Q: What does DFT-HSE06 give for a Zr atom (bonded to 5 O at 1.94 to 2.25 Å and 1 Si at 2.88 Å; 2.0 Å from the defect's centre; 1.2 Å into the amorphous Hf0.5Zr0.5O2 from the interface) at an O vacancy (charge 0; 0.3 Å into the amorphous Hf0.5Zr0.5O2 from the interface) in a stack of Hf₀.₅Zr₀.₅O₂ on SiO₂ (both amorphous) (remark: one small model of the interface)?
A: The ground-state IAO charge of Zr is 1.47 e.